Computed values

When CrNiO4 [Cmcm, no. 63] is calculated with r²SCAN+rVV10, the formation energy is -1.7 eV per atom.

We ran r²SCAN on cuprostibite (Cu2Sb) and found that its formation energy is 0.0 eV per atom. In the lab, it shows a formation enthalpy of -12.6 kJ/mol, or -0.0435 eV/atom (γ).

We ran r²SCAN+rVV10 on PdCsF3 [I4/mcm, no. 140] (no spin) and found that its formation energy is -2.1 eV per atom.

When Ni2Ta4C3 [P4/mmm, no. 123] is calculated with r²SCAN, the formation energy is -0.5 eV per atom.

When HfCdTl2Se4 [I-42m, no. 121] is calculated with GGA-PBEsol, the formation energy is -0.7 eV per atom.

When Li3OsO4 [P2/c] is calculated with r²SCAN, the formation energy is -1.8 eV per atom.

We ran r²SCAN0 on BeCl2 [I213] and found that its formation energy is -1.7 eV per atom. As measured, BeCl2 (phase not stated) has a formation enthalpy of -496 kJ/mol (298 K).

When Nb2O3 [R-3c, no. 167] is calculated with GGA-PBEsol, the formation energy is -2.3 eV per atom.

When Mg2Fe2O5 [Cmcm] is calculated with r²SCAN+rVV10, the formation energy is -2.2 eV per atom.

When BeCaK2F6 [Fm-3m, no. 225] is calculated with r²SCAN+rVV10, the formation energy is -3.5 eV per atom.

We ran r²SCAN+rVV10 on MgP2O4F4 [I-4, no. 82] and found that its formation energy is -2.8 eV per atom.

We ran r²SCAN on Ta2CaO6 [P2/c, no. 13] and found that its formation energy is -3.3 eV per atom.

When Cu3MnGe2 [P4mm, no. 99] is calculated with r²SCAN+rVV10, the formation energy is 0.0 eV per atom.

We ran r²SCAN+rVV10 on Bi2CdBaRb2 [Pmc21, no. 26] and found that its formation energy is -0.7 eV per atom.

We ran HSE on LuTl2NaF6 [Fm-3m, no. 225] and found that its formation energy is -3.0 eV per atom.

When Pd2TlSe3 [P-3m1, no. 164] is calculated with r²SCAN, the formation energy is -0.5 eV per atom.